Calculated properties

Lu3Cu4Ge4 (Immm) was studied in r²SCAN, where its ρλ product along the least favorable axis equals 45.0 ×10⁻¹⁶ Ω m².
Ba2AuTe2F2 (P-4m2, #115) was studied in r²SCAN+rVV10, where its ρλ product along the least favorable axis equals 829 ×10⁻¹⁶ Ω m².
CaHf4N5 (R-3m, #166) was studied in r²SCAN, where its ρλ product along the least favorable axis equals 36.4 ×10⁻¹⁶ Ω m².
Y3PdPt (P-1, #2) was studied in r²SCAN, where its ρλ product along the least favorable axis equals 25.3 ×10⁻¹⁶ Ω m².